DFT results

[rev-vdW-DF2] a-SiO2 terminated by OH at an areal density of 4.1 nm⁻², band of the O-H stretch of OH bonded to Si (one mode per cell) at the reacting site after the step O-H* + O-Hf(NEtMe)3* → (O)2Hf(NEtMe)2* + HNEtMe (earlier: Hf(NEtMe)4 binds at O-H and loses NEtMe as HNEtMe), 1.5 nm² surface cell (remark: not checked against measurements; one small patch, and a learned potential made the glass; the product may have lower forms): infrared intensity (per cell, field normal to the surface) = 0.9 km/mol
[B2GP-PLYP-D3(BJ)//ωB97X-D3(BJ)] the gas-phase dissociative ionization e⁻ + Rh(hfac)(CO) → Rh(CO)⁺ + hfac + 2 e⁻, hfac: hexafluoroacetylacetonato (remark: not checked against measurements): thermochemical threshold energy at 0 K = 11.75 eV
[ωB97M-V/SMD//B3LYP-D4] the first transition state in the aqueous cleavage of the Si-N bond of Si(CH2SiH3)(OH)2-NHSiH3 (a cluster model of SiCN) by HF with H3O⁺, 3 further explicit waters, etchant at 1 mol/L, its parts already together, associative path; at this point: Si-F forms: Si-N Wiberg bond order (bond to the leaving group) = 0.51, intrinsic atomic orbital charge on the central Si = 1.78 e, intrinsic atomic orbital charge on the leaving N = -0.94 e, Si-F Wiberg bond order (forming bond) = 0.14
[PBEsol] the Σ89 (13 3 0)[001] symmetric tilt grain boundary in bcc W (remark: the same calculation in r2SCAN missed its lab check): grain boundary energy = 2.558 J/m²
[transition-state theory on rev-vdW-DF2//r2SCAN+rVV10] clean TiN(100), reaction [C4H9S]* + Ru(PhEt)(Et-chd) → [C4H9S]Ru(PhEt)* + Et-chd (Ru(PhEt)(Et-chd) = (1-ethyl-1,4-cyclohexadiene)(ethylbenzene)ruthenium) at a full inhibitor layer of butanethiol (bound by BuSH → C4H9S* + ½ H2; 5.6 per nm²), less one molecule per cell,, 1.78 nm² supercell, gas pressure 10 Pa (remark: not checked against measurements; from a constrained structure, not a true saddle; its electronic state is in doubt; the reference layer relaxed to a lower form; with estimated vibrations): Arrhenius activation energy of the reaction from the adsorbed state (250 °C) = 4.60 eV, log10 of the rate constant of the reaction from the adsorbed state in s⁻¹ (250 °C) = -30.4, log10 of the reaction probability per collision (250 °C) = -45.1
[ωB97M-V/SMD//B3LYP-D4] the aqueous cleavage of the Si-N bond of Si(NHSiH3)2F-NHSiH3 (a cluster model of silicon nitride) by H2SO4, 3 further explicit waters, etchant at 1 mol/L, its parts already together, associative path (remark: this method missed its lab check; another path, with a much lower barrier, may be taken instead; ωB97M-V's Si-N barriers are far below those from measured etch rates): gas-phase electronic part of the Gibbs energy barrier at 25 °C = -149.6 kJ/mol, continuum solvation part of the Gibbs energy barrier at 25 °C = 100.9 kJ/mol, zero-point part of the Gibbs energy barrier at 25 °C = 12.3 kJ/mol, thermal enthalpy part of the Gibbs energy barrier at 25 °C = 0.7 kJ/mol, entropic (-TΔS) part of the Gibbs energy barrier at 25 °C = 56.9 kJ/mol
[r2SCAN] Ti-doped tetragonal HfO2 (P42/nmc) with 6.25% of the cation sites substituted, film constrained in plane to the (001) net of the polar phase, biaxially strained by -3%, own lowest-energy orientation, alloy modeled by one Hf30Ti2O64 SQS (remark: the same calculation in r2SCAN+rVV10 missed its lab check; the tetragonal cell is distorted, and is tetragonal only on average): mean static permittivity (at fixed strain) = 31.4, static permittivity normal to the film (at fixed strain, with its fourfold axis along the film's normal) = 17.9, lowest principal static permittivity (at fixed strain) = 17.8, middle principal static permittivity (at fixed strain) = 32.3, highest principal static permittivity (at fixed strain) = 44.0
[r2SCAN+rVV10] wurtzite Al0.75Sc0.25N with 8.33% Ga on the cation sublattice, (0001) film, 0% epitaxial strain, one Al32Sc12Ga4N48 SQS supercell: density = 3.601 g/cm³, effective polar phonon frequency (perpendicular to c) = 617 cm-1, effective polar phonon frequency (along c) = 516 cm-1
[HSE06] V_O near the a-ZrO2/a-Al2O3 interface, at a depth of 0.6 Å in amorphous ZrO2 from interface 2, with 1 Al and 3 Zr nearest neighbors (remark: one site in one model; a metastable level; a nearby site is lower; a lower state of another sort isn't counted; a lower structure may be missing; this method missed its lab check): transition level above valence band of amorphous ZrO2 (+2/+1) = 3.55 eV, transition level below conduction band of amorphous ZrO2 (+2/+1) = 1.51 eV, transition level above valence band of amorphous Al2O3 (+2/+1) = 3.15 eV, transition level below conduction band of amorphous Al2O3 (+2/+1) = 2.28 eV
[RPBE//r2SCAN+rVV10] bare Al(111), reaction MoO2Cl2 → MoOCl2* + O* (dissociative adsorption), 1.10 nm² cell (remark: not checked against measurements): reaction energy (from the separated reactants to the product, at the best site found) = -2.09 eV
[PBE0-D3(BJ)//ωB97X-D3(BJ)] ligand-exchange pathway from MoF6 + BH3 to MoHF5 + BH2F in the gas phase (remark: not checked against measurements): reaction enthalpy at 298 K = -34.4 kJ/mol
[RPBE] V_O near the a-Al2O3/a-InGa3Zn2O8 interface, 5.1 Å into the amorphous Al2O3 from interface 2, total charge 0, reaction: the O vacancy + H2 → 2 H on its cations (remark: one path at one site in one model; not checked against measurements): reverse barrier = 1.38 eV